First-principles data

theta-Al2O3, neutral O monovacancy (site 1 of 3), 30-atom host supercell, Al-rich regime; SevenNet-l3i5 (machine-learned potential); energy of formation: 2.12 eV
Al2NP (P3m1), (11-20) surface, 5.2 Å film; HSE06 hybrid DFT; calculated minimum direct band gap: 2.491 eV
O1 Zr3 (P6322, no. 182), neutral interstitial O, 24-atom host supercell, O-rich regime; GGA-PBE; energy of formation: -5.26 eV
Cs4 I8 In3 Tl1 (P-3m1, no. 164); GGA-PBE; atomic volume: 52.0 Å3/atom